First-principles data

Formula, Space group, Case, Method, IP [eV]
GaAlS3, C2/m, "(001) surface, 13.8 Å film", HSE06@PBE, 7.18